Calculated properties

According to r²SCAN, PtCo4Pd [P2/m, No. 10] has an average of the 12 shortest interatomic distances from the Pt site of 2.643 Å.